With r2SCAN+rVV10, we obtain for RbAu2PS4 [I222] a magnitude of e²qQ/h at the Au site of 605 MHz and a maximum gold nuclear quadrupole resonance (NQR) frequency of 305 MHz.

With r2SCAN+rVV10, we obtain for K2AuVS4 [Fddd] a magnitude of e²qQ/h at the Au site of 204 MHz, a maximum gold nuclear quadrupole resonance (NQR) frequency of 103 MHz and a (V_xx − V_yy)/V_zz at the V site of 0.54.

Calculations on barium hexafluoroiridate(IV) (BaIrF6) [R-3] with DFT-r2SCAN yield a magnitude of e²qQ/h at the Ir site of 835 MHz and a maximum iridium nuclear quadrupole resonance (NQR) frequency of 418 MHz.

Calculations on TaNb2Au [P4mm] with DFT-r2SCAN yield a magnitude of e²qQ/h at the Au site of 250 MHz and a maximum gold nuclear quadrupole resonance (NQR) frequency of 125 MHz.

With DFT-r2SCAN, we obtain for B2BaPt7Sr2 [R-3m] a magnitude of e²qQ/h at the B site of 0.056 MHz and a maximum boron nuclear quadrupole resonance (NQR) frequency of 0.028 MHz.

With DFT-r2SCAN, we obtain for Ba8GaGe2 [C2/m] a magnitude of e²qQ/h at the Ge site of 11.5 MHz and a maximum germanium nuclear quadrupole resonance (NQR) frequency of 1.85 MHz.

With DFT-r2SCAN, we obtain for Au2Pd4Ti [C2/m] a magnitude of e²qQ/h at the Au site of 86.7 MHz and a maximum gold nuclear quadrupole resonance (NQR) frequency of 44.1 MHz.

Calculations on MnPd6Au2 [P-1] with DFT-r2SCAN yield a magnitude of e²qQ/h at the Au site of 65.0 MHz and a maximum gold nuclear quadrupole resonance (NQR) frequency of 33.3 MHz.

Calculations on IrMgRh4 [C2/m] with DFT-r2SCAN yield a magnitude of e²qQ/h at the Ir site of 76.1 MHz and a maximum iridium nuclear quadrupole resonance (NQR) frequency of 39.8 MHz.

Calculations on BaIr2GeP [I4mm] with DFT-r2SCAN yield a magnitude of e²qQ/h at the Ir site of 234 MHz and a maximum iridium nuclear quadrupole resonance (NQR) frequency of 120 MHz.

Calculations on AuIr3Sn4Sr2 [P-4m2] with DFT-r2SCAN yield a magnitude of e²qQ/h at the Au site of 186 MHz and a maximum gold nuclear quadrupole resonance (NQR) frequency of 93.1 MHz.

With DFT-r2SCAN, we obtain for Ni2Pt3Au [P4/mmm] a magnitude of e²qQ/h at the Au site of 5.91 MHz and a maximum gold nuclear quadrupole resonance (NQR) frequency of 2.96 MHz.

With DFT-r2SCAN, we obtain for Au2BaSnZn [I-4m2] a magnitude of e²qQ/h at the Au site of 265 MHz and a maximum gold nuclear quadrupole resonance (NQR) frequency of 133 MHz.

With DFT-r2SCAN, we obtain for NiIrCu2 [C2/m] a magnitude of e²qQ/h at the Ir site of 127 MHz and a maximum iridium nuclear quadrupole resonance (NQR) frequency of 68.6 MHz.

With DFT-r2SCAN, we obtain for Co2IrY5 [I4/mcm] a magnitude of e²qQ/h at the Ir site of 379 MHz and a maximum iridium nuclear quadrupole resonance (NQR) frequency of 192 MHz.

Calculations on AuCa2Pt3Sn4 [P-4m2] with DFT-r2SCAN yield a magnitude of e²qQ/h at the Au site of 34.3 MHz and a maximum gold nuclear quadrupole resonance (NQR) frequency of 17.1 MHz.